DFT-r2SCAN run on Fr2KScF6 in Fm-3m finished: conduction-band density-of-states effective mass = 0.42 mₑ, effective DOS Nc (T = 300 K) = 6.7e+18 cm⁻³, energy offset of the second conduction band from the first = 0.25 eV, mh = 17 mₑ, valence-band density-of-states effective mass = 41 mₑ, hole effective density of states (Nv) at 300 K = 6.5e+21 cm⁻³